Simulation summary

* rhombohedral YRh(BO3)2 (R-3): r2SCAN+rVV10 net magnetization 0.00 Bohr magnetons per atom
* cubic LaIrSi (P213): r2SCAN meta-GGA signed spin polarisation of the current (majority +, minority −) 0.0 %
* monoclinic NaAg(NO2)2 (silver sodium nitrite) (C2/m): HSE06 hybrid DFT calculated smallest direct band-gap energy Eg,dir 3.38 eV
* orthorhombic Sc2Ti2MnPt5 (Cmcm): r2SCAN meta-GGA maximum atomic magnetic moment μ_max 3.90 μB, magnetization 0.00 T, magnitude of the spin polarization at the Fermi level 0.0 %, energy advantage of parallel spin alignment over the best alternative arrangement -37 meV per magnetic atom
* orthorhombic Y6OsInSn (Immm): r2SCAN meta-GGA calculated band gap Eg 0.00 eV
* tetragonal TbBi2O4Br (P4/mmm): DFT (PBE) (remark: 4f moments left out) net magnetization 0.00 Bohr magnetons per atom
* TaCo2Os (P4/mmm): r2SCAN meta-GGA net magnetization 0.00 Bohr magnetons per atom
* monoclinic NaBaBO3 (C2/m): AFQMC on cohesion (against r2SCAN) change in cohesive energy on going from DFT to auxiliary-field QMC -0.07 eV per atom
* rhombohedral CuTa2S4 (R3m): r2SCAN meta-GGA formation energy -1.05 eV per atom
* rhombohedral La2ZnPtO6 (R-3): HSE06 hybrid DFT calculated band gap Eg 3.53 eV
* monoclinic Li5BC2 (C2/m): r2SCAN meta-GGA net magnetization 0.00 Bohr magnetons per atom
* rhombohedral AgCuF6 (R-3): r2SCAN+rVV10 net magnetization 0.50 Bohr magnetons per atom
* cubic SrReO3 (Pm-3m): HSE06 hybrid DFT volume per atom 12.5 Å^3/atom
* orthorhombic La4BiO4Br (Cmmm): r2SCAN meta-GGA formation energy -3.16 eV per atom
* tetragonal Cs2Al2SiAs4 (P42/mcm): r2SCAN+rVV10 density 4.22 g/cm^3, E_hull (compound itself excluded from the hull) 53 meV/atom, cohesive energy of the solid 3.49 eV per atom
* LiYSiO4 (I-4): r2SCAN meta-GGA calculated smallest direct band-gap energy Eg,dir 5.57 eV
* rhombohedral CoMnF6 (R-3), element: Co: PBEsol+U+V (U and V by linear response) highest PBEsol+U+V on-site magnetic moment 2.63 μB
* Ti7Ga5 (P-3m1): a learned potential, on a structure that the potential relaxed and DFT didn't V_MLIP (MLIP-relaxed geometry, not DFT-relaxed) 15.97 Å^3/atom, formation energy from a machine-learning potential on its own relaxed structure without DFT relaxation -0.387 eV per atom, machine-learned force field energy above the hull of competing phases (MLFF-optimised geometry, not optimised by DFT) 66 meV/atom
* cubic LiRu2Sb (Fm-3m): a learned potential, on a structure that the potential relaxed and DFT didn't V_MLIP (MLIP-relaxed geometry, not DFT-relaxed) 14.26 Å^3/atom, formation energy from a machine-learning potential on its own relaxed structure without DFT relaxation -0.149 eV per atom, machine-learned force field energy above the hull of competing phases (MLFF-optimised geometry, not optimised by DFT) 183 meV/atom
* orthorhombic K2CuNbS4 (Fddd): r2SCAN meta-GGA density 2.84 g/cm^3, E_hull (compound itself excluded from the hull) -4 meV/atom, cohesive energy of the solid 4.21 eV per atom
* monoclinic Fe(SCN)2 (iron(II) thiocyanate) (C2/m): HSE06 hybrid DFT calculated smallest direct band-gap energy Eg,dir 3.00 eV
* rhombohedral NaNiFeF6 (R3): DFT (PBE) density 3.55 g/cm^3, E_hull (compound itself excluded from the hull) 14 meV/atom, cohesive energy of the solid 4.13 eV per atom
* orthorhombic LaEu2UN4 (Fmm2): r2SCAN meta-GGA volume per atom 16.6 Å^3/atom
* rhombohedral Li6Ge2C6Te5 (R-3m): r2SCAN+rVV10 formation energy -0.49 eV per atom